We ran HSE06 on Al7Ta6 (R-3m, rhombohedral) and found that its density of states within about 0.4 eV of the Fermi level is 0.501 states/eV per atom. When Zn substituting for Mg (site 3 of 3) in Ca2Mg9La (C2/m) (1 in 27) is calculated with PBEsol, the density of states within about 0.4 eV of the Fermi level is 0.680 states/eV per atom. We ran PBEsol on N_O in gadolinium nickelate (R-3c, rhombohedral) (16.7% N) and found that its density of states within about 0.4 eV of the Fermi level is 0.460 states/eV per atom, its spin polarisation near the Fermi level is 11.83 % and its largest spin moment on one atom is 6.843 μB. When V_Pd^{0} (next to 4 Ga, 2 Mg and 6 Pd) in Ga2Pd5Mg (I4/mmm, tetragonal) (32-atom cell) is calculated with HSE06, the density of states within about 0.4 eV of the Fermi level is 0.203 states/eV per atom. We ran r2SCAN on V_Zn^{0} in ZnRhY6 (C2/m, monoclinic) (32-atom cell) and found that its density of states within about 0.4 eV of the Fermi level is 1.180 states/eV per atom. When Ba_Mg^{0} in GaInMg2Ba (I4mm, tetragonal) (25-atom cell) is calculated with r2SCAN, the density of states within about 0.4 eV of the Fermi level is 0.486 states/eV per atom. When MgScZr (P4/nmm) is calculated with LDA, the density of states within about 0.4 eV of the Fermi level is 1.010 states/eV per atom. We ran PBEsol on As_Sn (site 4 of 6) in Sn3InCuAu (P3m1, trigonal) (1 in 18) and found that its density of states within about 0.4 eV of the Fermi level is 0.399 states/eV per atom. When CrFePd6 (P4/mmm) is calculated with r2SCAN, the density of states within about 0.4 eV of the Fermi level is 1.032 states/eV per atom, the spin polarisation near the Fermi level is 16.15 % and the largest spin moment on one atom is 3.532 μB. We ran HSE06 on a neutral Ge-on-Ni antisite (site 2 of 3) in Ru3Pd2Ni3Ge8 (Pm) (32-atom cell) and found that its density of states within about 0.4 eV of the Fermi level is 0.245 states/eV per atom. We ran r2SCAN+D3(BJ) on Pd_Mg^{0} in Pd9TiMg2 (P4/mmm, tetragonal) (48-atom cell) and found that its density of states within about 0.4 eV of the Fermi level is 0.780 states/eV per atom. We ran HSE06 on Ni_Au in L12 Cu3Au (Pm-3m, cubic) (1 in 8) and found that its density of states within about 0.4 eV of the Fermi level is 0.217 states/eV per atom. When Cu6Pd6Y (C2/m, monoclinic) is calculated with r2SCAN, the density of states within about 0.4 eV of the Fermi level is 0.307 states/eV per atom. We ran r2SCAN+rVV10 on V_In^{0} (next to 9 In) in In8Co (P31m, trigonal) (27-atom cell) and found that its density of states within about 0.4 eV of the Fermi level is 0.546 states/eV per atom. When Ni4PdMn (P-1, triclinic) is calculated with PBEsol, the density of states within about 0.4 eV of the Fermi level is 1.261 states/eV per atom, the spin polarisation near the Fermi level is -29.78 % and the largest spin moment on one atom is 3.333 μB. When Co12Mo2TaTi (P-6m2, hexagonal) is calculated with PBEsol, the density of states within about 0.4 eV of the Fermi level is 1.004 states/eV per atom.